Simulation summary

With PET-OMat-S (machine-learned potential), we obtain for orthorhombic Fe2MnPdNi4 (Pmmm) (remark: not the ground state) an E_f of 0.0 eV/atom.

Calculations on orthorhombic CoRh2CuAl8 (Cmmm) (-2% biaxial strain parallel to (100)) with DFT (PBE) yield a cell parameter a of 5.517 Å, a unit cell dimension b of 8.331 Å, a lattice parameter c of 8.307 Å, a density of 4.734 g/cm3, a mean NN distance of 2.473 Å and a shortest Al nearest-neighbour distance of 2.442 Å.

Calculations on GeSi3O8 (P-4) (+2.4% biaxial strain in the (001) plane, other dimensions held) with DFT (PBE) yield an average electron effective mass of 1.07 mₑ.

With MS2, we obtain for CuFe2Co2Ni7 (P-4m2) a net spin moment of 1.2 μB/atom.

With SevenNet-l3i5 (machine-learned potential), we obtain for trigonal Ga3AlN3As (P3m1) (remark: doubtful: it relaxed to a cell whose proportions differ from the given one's by over 8%) a volume of 13 A^3/atom.

With EAM (force field), we obtain for rhombohedral TiZr2Al (R-3m) ([11-20] axis strained uniaxially by -1.6%) an E_strain of 0.661 meV/atom and a uniaxial stress (tension positive) of -0.565 GPa.

Calculations on tetragonal Ba2GaTaO6 (P4/mmm) (+2.4% biaxial strain parallel to (100)) with DFT (PBEsol) yield a lowest ω_opt(Γ) (< 0 if imaginary) of -126.6 cm⁻¹.

With DFT (r2SCAN), we obtain for a 2D slab of tantalum iridium telluride (TaIrTe4) (in-plane εxx = εyy = +1%) a work function φ of 4.6 eV.

With DFT (LDA), we obtain for GaB5N5P (P3m1) (remark: doubtful: it includes the strain energy of another functional's geometry) an E_f of -0.6 eV/atom.

With EAM (force field), we obtain for CoPtPdNi (Pmmm) a B0 of 209 GPa.

With SevenNet-l3i5 (machine-learned potential), we obtain for trigonal Ta2WCrP4 (P3m1) a B0 of 188 GPa.

Calculations on rhombohedral Ta2Nb2WC5 (R-3m) (-1% biaxial strain parallel to (0001)) with DFT (PBEsol) yield a cell parameter a of 3.098 Å, a lattice parameter c of 38.58 Å, a density of 12.30 g/cm3, a mean NN distance of 2.193 Å, a shortest Nb nearest-neighbour distance of 2.208 Å and a maximum distance from Nb to its first-shell neighbors of 2.223 Å.

With DFT (r2SCAN), we obtain for trigonal GeSi5 (P3m1) a Debye temperature derived from elastic moduli of 582.8 K.

With MACE-MPA-0 (machine-learned potential), we obtain for monoclinic Fe2GaAs (P21) (+2% (001) biaxial strain, out-of-plane dimension fixed) an E_strain of 7.804 meV/atom and an average in-plane stress (tensile positive) of 4.598 GPa.

Calculations on monoclinic Co2Au2In3Al3 (Pm) (-1.2% biaxial strain parallel to (001)) with DFT (PBE) yield a cell parameter a of 5.306 Å, a unit cell dimension b of 4.271 Å, a lattice parameter c of 7.877 Å, a density of 8.718 g/cm3, a mean NN distance of 2.548 Å and a shortest Al nearest-neighbour distance of 2.412 Å.

Calculations on trigonal Ge2Al2O5 (P-3m1) with rev-vdW-DF2 yield an E_f of -2.0 eV/atom.